First-principles data

Compound, Space group, Theory, Heat of formation [eV per atom]
Cu6Pt, R-3, PET-OMAD-S (machine-learned potential), -0.08
Rb3CsGe2Cl6Br2, Amm2, GAM, -1.48